At the DFT-HSE06 level, Mg2Ni3As [R-3m] shows a density of states within about 0.2 eV of the Fermi level of 0.392 states/eV per atom.
According to DFT-PBEsol, NaAlBiH [No. 186] has a mean electron mass of 0.06 m_e.